DFT results

1. rhombohedral GeBiSbSe4 (space group R3m, no. 160): DFT (LDA) mean atomic volume 23.6 Å³ per atom
2. orthorhombic Pb3CdSeTe3 (space group Amm2, no. 38): DFT-PBEsol mean atomic volume 31.5 Å³ per atom
3. rock-salt bismuth monoselenide, under 3 GPa pressure: rSCAN DOS near EF (about ±0.2 eV) 0.720 states/eV per atom, mean Fermi velocity ⟨vF⟩ 10.44 10⁵ m/s
4. HfZr2V2N5 (space group R-3m): rSCAN DOS near EF (about ±0.2 eV) 0.495 states/eV per atom
5. trigonal Cd3S2Te (space group P3m1, no. 156), -3% biaxial strain parallel to (0001), zero out-of-plane strain: DFT (LDA) (remark: without LO-TO splitting) highest optical phonon frequency at Γ 322 cm^-1
6. rhombohedral ScGaO3 (space group R3c, no. 161), uniaxial strain ε = -3% along [0001]: DFT-PBEsol strain averaged over the two transverse directions 0.711 %
7. trigonal Bi2Te (space group P-3m1, no. 164), ε_biax = +1.5% in the (0001) plane: PBE+D3 theoretical Eg 0.00 eV
8. rhombohedral BiSb3S6 (space group R3m, no. 160): revPBE+D3 mean atomic volume 25.0 Å³ per atom
9. trigonal selenium: DFT (LDA) (remark: doubtful: it relaxed to a cell whose proportions differ from the given one's by over 8%) lowest optical-branch frequency at the BZ center (negative for an imaginary mode) 135.6 cm^-1
10. orthorhombic ordered Mo0.75W0.25S2 (space group Imm2, no. 44): DFT (LDA) (remark: doubtful: it includes the strain energy of another functional's geometry) E_form -1.07 eV/atom
11. rhombohedral HfSSe (space group R3m, no. 160): DFT (LDA) (remark: doubtful: the gap is so narrow that the bands may be crossed or inverted) theoretical lowest direct band-gap energy E_dir 0.959 eV
12. rhombohedral ordered Cs0.5Na0.5H (space group R-3m, no. 166): DFT-PBEsol density 3.086 g cm⁻³, nearest-neighbor distance averaged over all atoms 2.682 Å, unit-cell edge length a 3.839 Å, lattice parameter c 19.98 Å, average nearest-neighbor distance at the 6-coordinate Na site 2.577 Å
13. Zr2AgC (space group P63/mmc): DFT (r2SCAN) mean atomic volume 17.4 Å³ per atom
14. tetragonal ordered Cs0.6Na0.4Br (space group I4/mmm, no. 139): PET-MAD-S 1.6 (machine-learned potential) E_form -1.92 eV/atom
15. orthorhombic bismuth scandate (BiScO3) (space group Pnma, no. 62): DFT-PBEsol effective mass of electrons 0.56 m0
16. GaAl5P3As3 (space group P3m1): PET-OMat-S (machine-learned potential) E_form -0.52 eV/atom